formula & space group & case & theory & remark & result & lab value \\
\hline
HgNa$_{2}$S$_{2}$ & I4/mmm, #139 & - & HSE06 & - & volume 26.4 Å^3/atom & - \\
Sr2Cu2InSi & P4mm & - & HSEsol+SOC & - & volume 23.6 Å^3/atom & - \\
Br3 Cd1 Cl3 Rb1 Sb1 & P1, No. 1 & - & PET-OMat-S+D3(BJ) (machine-learned potential) & doubtful: it relaxed to a cell whose proportions differ from the given one's by over 8% & transverse acoustic velocity v$_{T}$ in polycrystalline form 1.134 km s⁻¹; Debye characteristic temperature from elastic data 116.8 K & - \\
GaInS$_{2}$ & Ima2, #46 & - & PBEsol & - & formation energy per atom -0.54 eV per atom & - \\
Ga$_{2}$AuTi & P4/mmm, #123 & - & MACE-MPA-0 (machine-learned potential) & - & compression modulus 117 GPa & - \\
YSc2In2N5 & Cm & - & PBEsol & - & lowest zone-center optical phonon frequency (negative if imaginary) 117.4 cm^-1; one-third of the trace of the high-frequency dielectric tensor 9.595; static refractive index n(0) averaged over directions 3.098 & - \\
Ir$_{6}$TiHfSc$_{4}$ & C2/m, #12 & -0.5% biaxial strain in the (100) plane & PET-OMat-S (machine-learned potential) & - & energy difference ΔE with respect to the unstrained lattice 0.697 meV atom⁻¹; average in-plane normal stress (+ tensile, − compressive) -1.351 GPa & - \\
SnAgY$_{2}$ & P4/mmm, #123 & - & PBEsol & - & lowest zone-center optical phonon frequency (negative if imaginary) 34.95 cm^-1 & - \\
CsAcSSe & R3m & - & SevenNet-l3i5+D3(BJ) (machine-learned potential) & without LO-TO splitting & highest-frequency Γ mode without LO–TO splitting 200 cm^-1 & - \\
Al$_{2}$YSc$_{3}$N$_{6}$ & P$\bar{3}$m1, #164 & - & PBEsol & - & formation energy per atom -1.70 eV per atom & - \\
PtSi$_{2}$ & Fm$\bar{3}$m, #225 & - & HSE12s+SOC & doubtful & mean carrier speed at the Fermi energy 7.160 10⁵ m/s & - \\
HgSrSi & P6$_{3}$/mmc, #194 & +1.6% uniaxial strain along [0001] & PET-MAD-S 1.6 (machine-learned potential) & - & volume 26.3 Å^3/atom & - \\
AlIn$_{3}$S$_{6}$ & Cm, #8 & on the lattice of In3AlSe6 & HSE06+D3(BJ) & - & calculated VBM–CBM gap 1.81 eV & - \\
Ga4AlN4As & I-4m2 & at 5 GPa & HSE06 & - & volume 12.6 Å^3/atom & - \\
Ni$_{4}$Fe & Immm, #71 & +1.5% biaxial strain in the (100) plane & WC & - & magnetic moment per atom 1.06 μB per atom & unstrained Ni0.8Fe0.2 (alloy, Fm-3m): saturation moment per atom = 1 μB \\
AgAl$_{4}$ScSe$_{8}$ & R3m, #160 & - & SCAN+rVV10 & - & formation energy per atom -1.01 eV per atom & - \\